Computed values

| formula | symmetry | functional | result |
|---|---|---|---|
| Pd7Au | Fm-3m | DFT-HSE06 | ΔHf -0.02 eV/atom |
| LuNb₂O₈Sc | Cm | DFT-PBEsol | B0 157 GPa |